Computed values

At the r2SCAN level, Ce2PuN2Te2 (space group C2/m) shows a Ce 5d orbital occupancy per atom of 1.6, an occupied Ce 5d band center relative to the Fermi level of -3.28 eV, a Ce 4f orbital occupancy per atom of 1.1, an occupied Ce 4f band center relative to the Fermi level of -0.69 eV, a Pu 6d orbital occupancy per atom of 2.1 and an occupied Pu 6d band center relative to the Fermi level of -3.91 eV.
According to r2SCAN, Mn<sub>3</sub>Ga (space group No. 139) has a Mn 3d orbital occupancy per atom of 5.6, an occupied Mn 3d band center relative to the Fermi level of -3.31 eV, a Ga 4s orbital occupancy per atom of 1.4, an occupied Ga 4s band center relative to the Fermi level of -7.30 eV, a Ga 4p orbital occupancy per atom of 3.1 and an occupied Ga 4p band center relative to the Fermi level of -3.33 eV.